Simulation summary

optB88-vdW//rev-vdW-DF2 predicts that the elementary step CH2CCHC(CH2)O* → CH2CCHCCH2* + O* on the Al/Cu-terminated η2-CuAl(001) surface, with cell axes ordered b < c < a (remark: the same calculation in rev-vdW-DF2 missed its lab check; a much lower path may exist) has an energy barrier for the surface reaction from the adsorbed initial state of 1.41 eV.

rev-vdW-DF2 predicts that the bond-breaking step HCOOH* → HCO* + OH* on Ru(10-15) with a pre-adsorbed (EtCp) layer of 1.8 nm⁻² (1.69 nm² surface supercell) (remark: this method missed its lab check on clean surfaces' barriers; an adsorbed state may be short-lived) has an energy barrier for the surface reaction from the adsorbed initial state of 0.53 eV.

rev-vdW-DF2 gives the reaction Ni(tmeda)Cl2* → NiCl2* + tmeda* on Ni/Si-terminated NiSi(111) precovered with 3.9 I per nm² (1.54 nm² cell, tmeda: tetramethylethylenediamine) (remark: this method missed its lab check on clean surfaces' barriers; the path may rise further; only an estimate, as no saddle converged) an energy barrier for the surface reaction from the adsorbed initial state of 0.31 eV.

optB88-vdW//rev-vdW-DF2 gives the reaction SiH3CH3* → CH3* + SiH3* on Si-terminated TaSi2(10-12) precovered with 7.9 CH3 per nm² (1.53 nm² surface supercell) (remark: the same calculation in rev-vdW-DF2 missed its lab check on clean surfaces' barriers; the surface itself rearranges; the layer rearranges into a lower form than its reference; an adsorbed state may be short-lived; the layer has a lower arrangement that the search missed; the barrier may be too high, as the path starts above the reactants' lowest state; counts from the reactant's rearranged layer; the top may be too high, as its layer is in a higher form than the reactant's; further bonds break past the saddle) an energy barrier for the surface reaction from the adsorbed initial state of 2.17 eV.

RPBE//rev-vdW-DF2 predicts that the reaction Rh(acac)(cod)* → Rh(cod)* + acac* on Rh(111) precovered with 23.5 B per nm² (1.57 nm² cell, acac: acetylacetonate, cod: 1,5-cyclooctadiene) (remark: the surface itself rearranges; an adsorbed state may be short-lived; the layer has a lower arrangement that the search missed; the barrier may be far too high, as the path may not begin at the reactant's lowest pose; the saddle has no imaginary mode on a rigid slab; the search may have missed a lower arrangement of the layer; DFT didn't follow the whole path; the saddle is mainly another motion than the bond's breaking) has an energy barrier for the surface reaction from the adsorbed initial state of 0.41 eV.

RPBE//rev-vdW-DF2 gives the reaction SiH3CH3* → SiH2CH3* + H* on Si-terminated tetragonal MoSi2(112) precovered with 6.5 Br per nm² (1.24 nm² cell) (remark: the surface itself rearranges; the layer has a lower arrangement that the search missed; the layer rearranges into a higher form than its reference, and a lower one may exist; the reactant is unbound in this method, so this means little) an energy barrier for the surface reaction from the adsorbed initial state of 1.91 eV.

rev-vdW-DF2 gives the decomposition of adsorbed Ta(NH2)I4 to adsorbed Ta(NH2)I3 and adsorbed I on the nitrogen-terminated (10-11) face of ε-TaN (remark: this method missed its lab check) an energy barrier for the surface reaction from the adsorbed initial state of 0.06 eV.

rev-vdW-DF2 predicts that the reaction Ir(cod)(Cp)* → Ir(cod)* + (Cp)* on Ir(211) (cod: 1,5-cyclooctadiene) (remark: this method missed its lab check; an adsorbate's ring lies on the surface, and has nearly left its metal; the path may rise further; only an estimate, as no saddle converged) has an energy barrier for the surface reaction from the adsorbed initial state of 1.35 eV.

r2SCAN+rVV10//rev-vdW-DF2 predicts that the reaction CoCp2* → Co(Cp)* + (Cp)* on Co/Si-terminated CoSi(100) precovered with 10.2 H per nm² (1.56 nm² surface supercell) (remark: the same calculation in rev-vdW-DF2 missed its lab check on clean surfaces' barriers; the energy of spin polarization is rev-vdW-DF2's; includes a transfer of charge that depends on the cell, and is probably overstated; a lower path may have been missed; DFT didn't follow the whole path; the slab's lower magnetic state isn't used; may be off by tenths of an eV, from the treatment of spin) has an energy barrier for the surface reaction from the adsorbed initial state of 1.58 eV.

optB88-vdW//rev-vdW-DF2 gives the reaction Mo(PhEt)2* → Mo(PhEt)* + PhEt* on Mo(321) (PhEt: ethylbenzene) (remark: the same calculation in rev-vdW-DF2 missed its lab check; an adsorbate's ring lies on the surface, and has nearly left its metal; the barrier may be too low, as DFT didn't follow the whole path) an energy barrier for the surface reaction from the adsorbed initial state of 0.26 eV.

r2SCAN+rVV10//rev-vdW-DF2 gives TiBr4(a) → TiBr3(a) + Br(a) on Al-terminated Al3Ti(110) predosed to a coverage of 17.1 H atoms/nm² (1.4 nm² surface supercell) (remark: the same calculation in rev-vdW-DF2 missed its lab check on clean surfaces' barriers; the layer rearranges into a higher form than its reference, and a lower one may exist; the search may have missed a lower arrangement of the layer) an energy barrier for the surface reaction from the adsorbed initial state of 0.79 eV.

rev-vdW-DF2 predicts that hydrogen transfer from adsorbed SiH2N(CH3)2 to the Si-terminated HfSi(210) surface (b < c < a setting) to form adsorbed SiHN(CH3)2 (remark: this method missed its lab check) has an energy barrier for the surface reaction from the adsorbed initial state of 0.29 eV.

r2SCAN+rVV10//rev-vdW-DF2 gives the surface reaction RuCl2(CO)3(a) → RuCl2(CO)2(a) + CO(a) on Al-terminated RuAl(100) with H preadsorbed at 13.0 atoms nm⁻² (1.07 nm² surface supercell) (remark: the same calculation in rev-vdW-DF2 missed its lab check on clean surfaces' barriers; the layer rearranges into a higher form than its reference, and a lower one may exist; it may split as it lands; the barrier may be too high, as the path starts above the reactants' lowest state) an energy barrier for the surface reaction from the adsorbed initial state of 0.79 eV.

optB88-vdW//rev-vdW-DF2 predicts that the reaction Ni(Me-amd)* → Ni* + Me-amd* on Al-terminated Ni2Al3(10-11) (Me-amd: N,N'-dimethylacetamidinate) (remark: the same calculation in rev-vdW-DF2 missed its lab check) has an energy barrier for the surface reaction from the adsorbed initial state of 0.55 eV.

optB88-vdW//rev-vdW-DF2 predicts that the surface reaction SiH4* → SiH3* + H* over MnP-structured RhSi(011), Si-terminated, axes b < a < c, with a preadsorbed Cl density of 8.8 per nm² (1.58 nm² surface supercell) (remark: the same calculation in rev-vdW-DF2 missed its lab check on clean surfaces' barriers; the saddle is mainly another motion than the bond's breaking) has an energy barrier for the surface reaction from the adsorbed initial state of 0.41 eV and a reverse activation barrier from the separately adsorbed products of 1.14 eV.

RPBE//rev-vdW-DF2 gives surface decomposition of AlHI2* to AlHI* + I* on the Al termination of NiAl(100) (remark: the saddle has no imaginary mode on a rigid slab; an earlier saddle may be higher) an energy barrier for the surface reaction from the adsorbed initial state of 0.00 eV and a transition-state energy relative to the gas-phase reactant of -1.97 eV.

RPBE//rev-vdW-DF2 predicts that the SiH2I2* → SiHI2* + H* step on Si-terminated CoSi2(111) at a 1,4-diisopropyl-1,4-diazabutadiene (iPr-dad) precoverage of 0.7 nm⁻² (1.49 nm² cell, iPr-dad: 1,4-diisopropyl-1,4-diazabutadiene) (remark: the saddle is mainly another motion than the bond's breaking; the reactant is unbound in this method, so this means little) has an energy barrier for the surface reaction from the adsorbed initial state of 0.37 eV.

rev-vdW-DF2 predicts that the reaction Al(N(CH3)2)(CH3)* → Al(N(CH3)2)* + CH3* on Al-terminated D023-ZrAl3(110) (remark: this method missed its lab check) has an energy barrier for the surface reaction from the adsorbed initial state of 0.79 eV.

optB88-vdW//rev-vdW-DF2 predicts that the reaction Ti(CH3)2(Cp)* → Ti(CH3)2* + (Cp)* on Si/Ti-terminated C54-TiSi2(131) (axes a < b < c) (remark: the same calculation in rev-vdW-DF2 missed its lab check; a much lower path may exist; DFT didn't follow the whole path) has an energy barrier for the surface reaction from the adsorbed initial state of 1.47 eV.

RPBE//rev-vdW-DF2 gives the reaction SiF(CH3)3* → Si(CH3)3* + F* on Pt(111) (remark: the reactant is unbound in this method, so this means little) an energy barrier for the surface reaction from the adsorbed initial state of 1.82 eV.

optB88-vdW//rev-vdW-DF2 gives the reaction Mo(CH3NCH2)(N(CH3)2)3* → Mo(N(CH3)2)3* + CH3NCH2* on Si-terminated Mo5Si3(110) (remark: the same calculation in rev-vdW-DF2 missed its lab check; further bonds break past the saddle) an energy barrier for the surface reaction from the adsorbed initial state of 1.17 eV.

r2SCAN+rVV10//rev-vdW-DF2 predicts that the elementary step AlH(hfac)* → hfac* + AlH* over Cu(111) (hfac: hexafluoroacetylacetonate) (remark: the same calculation in rev-vdW-DF2 missed its lab check; a much lower path may exist) has an energy barrier for the surface reaction from the adsorbed initial state of 2.28 eV.

r2SCAN+rVV10//rev-vdW-DF2 predicts that the reaction Cu(iPr-amd)* → Cu* + iPr-amd* on Al-terminated θ-CuAl2(001) precovered with 5.5 C2H5 per nm² (1.83 nm² cell, iPr-amd: N,N'-diisopropylacetamidinate) (remark: the same calculation in rev-vdW-DF2 missed its lab check on clean surfaces' barriers; the surface itself rearranges; the layer rearranges into a higher form than its reference, and a lower one may exist; an adsorbed state may be short-lived) has an energy barrier for the surface reaction from the adsorbed initial state of 1.26 eV.

rev-vdW-DF2 predicts that the reaction SiH3Cl* → SiH3* + Cl* on Si-terminated IrSi(011) (axes b < a < c) precovered with 5.1 F per nm² (1.57 nm² cell) (remark: this method missed its lab check on clean surfaces' barriers; it may split as it lands) has an energy barrier for the surface reaction from the adsorbed initial state of 1.66 eV.

r2SCAN+rVV10//rev-vdW-DF2 gives Mo(NH2)(PF3)4_ads → Mo(NH2)(PF3)3_ads + PF3_ads on Mo2N(001) (β phase, Mo/N surface termination) (remark: the same calculation in rev-vdW-DF2 missed its lab check; only an estimate, as no saddle converged) an energy barrier for the surface reaction from the adsorbed initial state of 0.16 eV.

r2SCAN+rVV10//rev-vdW-DF2 gives IrCl(CO)3* dissociation to Ir(CO)3* and Cl* on the Al/Ir-terminated IrAl(110) surface at a preadsorbed C2H5 coverage of 3.9 nm⁻² (1.02 nm² surface supercell) (remark: the same calculation in rev-vdW-DF2 missed its lab check on clean surfaces' barriers; the saddle has no imaginary mode on a rigid slab) an energy barrier for the surface reaction from the adsorbed initial state of 0.35 eV.

r2SCAN+rVV10//rev-vdW-DF2 gives the reaction Ni(CH2CHCH2)2* → Ni(CH2CHCH2)* + CH2CHCH2* on Ni-terminated δ-Ni2Si(100) (axes b < a < c) precovered with 4.8 I per nm² (1.05 nm² cell) (remark: the same calculation in rev-vdW-DF2 missed its lab check on clean surfaces' barriers; close to its periodic image, so may depend on the cell's size; the layer rearranges into a higher form than its reference, and a lower one may exist) an energy barrier for the surface reaction from the adsorbed initial state of 0.23 eV.

optB88-vdW//rev-vdW-DF2 predicts that the elementary step Ni(CH2CHCH2)2* → Ni(CH2CHCH2)(CH2CCH2)* + H* on the Si-terminated (111) surface of NiSi2 at a preadsorbed Si coverage of 15.6 nm⁻² (1.15 nm² surface supercell) (remark: the same calculation in rev-vdW-DF2 missed its lab check on clean surfaces' barriers; the barrier may be too low, as DFT didn't follow the whole path) has an energy barrier for the surface reaction from the adsorbed initial state of 1.91 eV, a transition-state energy relative to the gas-phase reactant of -0.18 eV and a ΔE_TS relative to the clean surface (gas-phase reference for both) of 1.35 eV.

optB88-vdW//rev-vdW-DF2 gives HCl* dissociation into Cl* and H* on N-precovered, Si-terminated tetragonal WSi2(112) (7.2 N/nm²) (1.24 nm² surface supercell) (remark: the same calculation in rev-vdW-DF2 missed its lab check on clean surfaces' barriers; the surface itself rearranges; an adsorbed state may be short-lived; the saddle has no imaginary mode on a rigid slab) an energy barrier for the surface reaction from the adsorbed initial state of 0.10 eV.

r2SCAN+rVV10//rev-vdW-DF2 predicts that decomposition of adsorbed CH3N(CH)NH2 to adsorbed CH3NCH and adsorbed NH2 on the W(110) surface (remark: the same calculation in rev-vdW-DF2 missed its lab check) has an energy barrier for the surface reaction from the adsorbed initial state of 0.41 eV.

optB88-vdW//rev-vdW-DF2 predicts that the Si2Cl6* → SiCl2SiCl3* + Cl* step on Si-terminated Mo3Si(110) at a CO precoverage of 3.0 nm⁻² (1.35 nm² surface supercell) (remark: the same calculation in rev-vdW-DF2 missed its lab check on clean surfaces' barriers; DFT didn't follow the whole path) has an energy barrier for the surface reaction from the adsorbed initial state of 0.15 eV.